DFT results

GdPd2P2 (#139)
functional: GGA-PBE
total magnetic moment per atom: 1.39 Bohr magnetons per atom

MnB, (001)-cut slab, about 8 Å thick, with iron in place of the outermost manganese
functional: r²SCAN
total magnetic moment per atom: 1.13 Bohr magnetons per atom

RuCoAl2(110) surface (#123), 4.1 Å thick film
functional: r²SCAN
total magnetic moment per atom: 0.36 Bohr magnetons per atom

PdNi(10-10) surface (#166), 3.8 Å thick film
functional: GGA-PBEsol
total magnetic moment per atom: 0.60 Bohr magnetons per atom

TiCrCl6 (#146), nanosheet, number of layers: 1
functional: LDA
total magnetic moment per atom: 0.50 Bohr magnetons per atom

L11 CoPt(10-10) surface, 3.8 Å thick film
functional: GGA-PBEsol
total magnetic moment per atom: 1.21 Bohr magnetons per atom

FeCo6 (#148)
functional: GGA-PBEsol
remark: doubtful
total magnetic moment per atom: 1.72 Bohr magnetons per atom

CrPtTe2(11-20) surface (#164), 8.4 Å thick film
functional: HSEsol
total magnetic moment per atom: 0.96 Bohr magnetons per atom

Mn3Fe3SbP2 (P-6)
functional: r²SCAN
total magnetic moment per atom: 1.52 Bohr magnetons per atom

RbMnTe2 (I-4m2), (100) surface, 8.6 Å film
functional: AM05
total magnetic moment per atom: 1.00 Bohr magnetons per atom

NiAg(11-20) surface (#187), 8.1 Å thick film
functional: GGA-PBEsol
remark: doubtful
total magnetic moment per atom: 0.19 Bohr magnetons per atom

CoFe, (110) film, about 10 Å thick
functional: GGA-PBEsol
total magnetic moment per atom: 2.22 Bohr magnetons per atom

MnPO4 (#63)
functional: GGA-PBE
total magnetic moment per atom: 0.67 Bohr magnetons per atom

CoAg(10-10) surface (#166), 6.3 Å thick film
functional: GGA-PBE
total magnetic moment per atom: 0.89 Bohr magnetons per atom

MgCuClBr3 (#8), nanosheet, number of layers: 1
functional: r²SCAN+rVV10
total magnetic moment per atom: 0.17 Bohr magnetons per atom

MnCo2Au(110) surface (#25), 4.3 Å thick film
functional: GGA-PBE
total magnetic moment per atom: 1.90 Bohr magnetons per atom

TiCrSe2(11-20) surface (#164), 7.1 Å thick film
functional: GGA-PBE
total magnetic moment per atom: 1.02 Bohr magnetons per atom

Fe, (001)-cut slab, about 7 Å thick, with manganese in place of the outermost iron
functional: GGA-PBE
total magnetic moment per atom: 2.48 Bohr magnetons per atom

RuCo5 (C2/m), (100) surface, 12.2 Å film
functional: GGA-PBEsol
remark: doubtful
total magnetic moment per atom: 1.39 Bohr magnetons per atom

TiNbO4(100) surface (#113), 4.8 Å thick film
functional: r²SCAN
total magnetic moment per atom: 0.17 Bohr magnetons per atom

K4MgNi3F12 (#229)
functional: optB86b-vdW+U
remark: not the ground state
total magnetic moment per atom: 0.30 Bohr magnetons per atom

VNbO4(100) surface (#119), 5.8 Å thick film
functional: RPBE
total magnetic moment per atom: 0.25 Bohr magnetons per atom

Ta2NbCr3N6 (#157)
functional: GGA-PBEsol
total magnetic moment per atom: 0.31 Bohr magnetons per atom

ReAg2Cl6 (#148)
functional: rev-vdW-DF2
total magnetic moment per atom: 0.33 Bohr magnetons per atom

RuNiAl2, (110)-cut slab, about 10 Å thick, with copper in place of the outermost aluminum
functional: r²SCAN
total magnetic moment per atom: 0.17 Bohr magnetons per atom

Ni3Ga, (111)-cut slab, about 8 Å thick, with silicon in place of the outermost gallium
functional: RPBE
total magnetic moment per atom: 0.17 Bohr magnetons per atom

TiGeSi, (010)-cut slab, about 9 Å thick, orientation given in the ordered crystal's axes, with vanadium in place of the outermost germanium
functional: r²SCAN
total magnetic moment per atom: 0.32 Bohr magnetons per atom

FeSb2, (010) film, about 13 Å thick, with Sn for the outermost Sb
functional: GGA-PBEsol
remark: doubtful
total magnetic moment per atom: 0.15 Bohr magnetons per atom

MnS2(001) surface (#205), 5.4 Å thick film
functional: GGA-PBEsol
total magnetic moment per atom: 1.00 Bohr magnetons per atom

VSnS4 (#10), nanosheet, layer count 3
functional: r²SCAN
total magnetic moment per atom: 0.15 Bohr magnetons per atom

TiV3O8 (Immm), (001) surface, 9.8 Å film
functional: HSE
total magnetic moment per atom: 0.25 Bohr magnetons per atom

VOClBr (#44), nanosheet, number of layers: 1
functional: PBE+D3(BJ)
total magnetic moment per atom: 0.25 Bohr magnetons per atom